According to r2SCAN, glaserite-type V$_{2}$YK$_{3}$O$_{8}$ has a density of 3.17 g/cm³, an energy above competing phases of 6 meV/atom and a cohesive energy of 5.57 eV/atom.